Computed values

crystal, space group, system, functional, remark, result, measured
Ga4 Ru3, #2, "aluminum atom occupying a gallium lattice site (6-fold site), biaxial ε∥ = -0.5% on (100), doping level 1/20", MACE-MPA-0 (machine-learned potential), -, energy of substitution -0.21 eV, -
N2 O1 Ti1 Zr1, #9, -, MACE-MPA-0 (machine-learned potential), -, cell volume per atom 12.0 Å³ per atom, -
C1 Nb1 V1, #156, -, DFT-PBE, without LO-TO splitting, highest optical phonon frequency at Γ 635 cm^-1, -
orthorhombic BaCl2, Pnma, "(010) surface, 7.1 Å film", DFT-PBE, -, electron affinity (EA) 2.16 eV, -
Cu2 Ni1 (111), #225, 9.5 Å thick film, vdW-DF-cx, -, workfunction 5.24 eV, -
ferroelectric lithium niobate, #161, -, DFT-r2SCAN, -, calculated lowest direct band-gap energy E_dir 4.076 eV, "smallest direct gap = 4.0 eV (single crystal, 298 K, direct transition)"
ordered Si0.875Ge0.125, #8, "neutral germanium vacancy, Si-rich limit, 32-atom supercell", DFT-r2SCAN, -, E_form 3.34 eV, -
Co1 Cu1 Sn1, #194, -, DFT-PBE, -, "near-Fermi-level density of states (DOS, window half-width ≈ 0.2 eV) 0.678 states/eV per atom", -
Br1 P1 Zn2, #160, "2D slab, 2-layer-thick film", BLYP+D3, -, cleaving energy 0.48 J/m^2, -
LaSO, Cmce, "(110) surface, 13.4 Å film", DFT-PBEsol, -, surface energy σ 0.97 J/m^2, -
Mg2 S3 Sn1 (010), #71, 5.5 Å thick film, DFT-PBEsol, -, ⟨dNN⟩ 2.530 Å; geometric slab thickness excluding atomic radii 3.384 Å; shortest interatomic distance d_min 2.476 Å, -
chalcopyrite silver aluminium selenide (110), -, 4.2 Å thick film, DFT-PBEsol, -, ionization potential 6.15 eV, -